Q: What does HSE06 give for huntite-type NdGa3(BO3)4 (remark: without spin-orbit coupling)?
A: The smallest vertical energy difference, up to 5 eV, between the electron band and the next band near the conduction band edge in HSE06 is 0.65 eV.

Task: estimate the HSE06 result for ordered InAs0.5P0.5 in P-4m2 (carriers: electrons).
Answer: smallest vertical energy difference, up to 5 eV, between the electron band and the next band near the conduction band edge in HSE06 1.34 eV

Q: What does HSE06 give for h-YInO3?
A: The smallest vertical energy difference, up to 5 eV, between the electron band and the next band near the conduction band edge in HSE06 is 0.91 eV.

Q: What does HSE06 give for Cd2SiO4 in Pnma?
A: The smallest vertical energy difference, up to 5 eV, between the electron band and the next band near the conduction band edge in HSE06 is 1.50 eV.

Task: estimate the HSE06 result for Sr2GaTaO6 in I4/m.
Answer: smallest vertical energy difference, up to 5 eV, between the electron band and the next band near the conduction band edge in HSE06 0.04 eV

Q: What does HSE06 give for calcite-type ScBO3?
A: The smallest vertical energy difference, up to 5 eV, between the electron band and the next band near the conduction band edge in HSE06 is 0.32 eV.

Q: What does HSE06 give for rhombohedral LaAlO3 in R-3c?
A: The smallest vertical energy difference, up to 5 eV, between the electron band and the next band near the conduction band edge in HSE06 is 0.00 eV.

Q: What does HSE06 give for BaGa2B2O7 in Cmcm?
A: The smallest vertical energy difference, up to 5 eV, between the electron band and the next band near the conduction band edge in HSE06 is 1.97 eV.

Q: What does HSE06 give for pyrochlore Sm2Ti2O7 (remark: without spin-orbit coupling)?
A: The smallest vertical energy difference, up to 5 eV, between the electron band and the next band near the conduction band edge in HSE06 is 0.00 eV.

Q: What does HSE06 give for SnSe15O32 in Cm (carriers: electrons)?
A: The smallest vertical energy difference, up to 5 eV, between the electron band and the next band near the conduction band edge in HSE06 is 0.60 eV.

Task: estimate the HSE06 result for BaMg3GeN4 in Cm.
Answer: smallest vertical energy difference, up to 5 eV, between the electron band and the next band near the conduction band edge in HSE06 0.85 eV

Q: What does HSE06 give for ScAlO3 perovskite in Pnma?
A: The smallest vertical energy difference, up to 5 eV, between the electron band and the next band near the conduction band edge in HSE06 is 0.00 eV.

Q: What does HSE06 give for NdHfSbO6 in P312 (remark: without spin-orbit coupling)?
A: The smallest vertical energy difference, up to 5 eV, between the electron band and the next band near the conduction band edge in HSE06 is 2.43 eV.

Q: What does HSE06 give for orthorhombic CaSnO3?
A: The smallest vertical energy difference, up to 5 eV, between the electron band and the next band near the conduction band edge in HSE06 is 2.62 eV.

Q: What does HSE06 give for LaZn2PN4 in I-42m?
A: The smallest vertical energy difference, up to 5 eV, between the electron band and the next band near the conduction band edge in HSE06 is 1.45 eV.

Task: estimate the HSE06 result for ZnBeGe2N4 in Pmn2_1.
Answer: smallest vertical energy difference, up to 5 eV, between the electron band and the next band near the conduction band edge in HSE06 1.55 eV